{"formula": "Ga4Al2PAs5", "sg": "R3", "case": "neutral Al vacancy (site 2 of 2), 48-atom cell", "xc": "HISS", "computed max. energy gap near EF [eV]": 1.086, "largest atomic spin magnetic moment [μB]": 0.324}